DFT results

dhcp palladium, input structure in space group P63/mmc
functional: PBE
average DOS within approximately ±0.2 eV of the Fermi level: 2.244 states/eV per atom
mean carrier speed at the Fermi energy: 2.239 10⁵ m/s
isotropic shear modulus μ (Hill approximation): 38.40 GPa
aggregate Young's modulus Y (VRH): 107.0 GPa
ΔE vs. FCC: 12.68 meV per atom
measured: Pd (Fm-3m): shear modulus = 43 GPa (polycrystal, coarse-grained, fully dense), Young's modulus = 124 GPa (in tension)

Sc₂Eu₂CAs₂ (#187)
functional: r2SCAN
remark: doubtful
average DOS within approximately ±0.2 eV of the Fermi level: 0.739 states/eV per atom
spin polarization near the Fermi level: 95.94 %

SiGe (P63/mmc)
functional: GFN1-xTB (tight binding)
incompressibility: 76 GPa

ordered CdSe₀.₅Te₀.₅ (#156)
functional: AM05
remark: doubtful: it includes the strain energy of another functional's geometry
relative energy vs. the R3m polymorph: 2.53 meV per atom